Calculated properties

## WSTe (Imm2)
rVV10 results
electron effective mass: 0.52 m₀

## Ru4Rh3Co5 (P3m1), platinum dopant on a cobalt site (PtCo) (site 5 of 5), 20% Pt-doped
DFT (r2SCAN) results
mean density of states in a window of roughly ±0.4 eV centred on E_F: 1.017 states/eV per atom
DOS spin polarization near E_F: -4.41 %
net μ_spin per cell: 8.228 μB
maximum local spin moment: 2.015 μB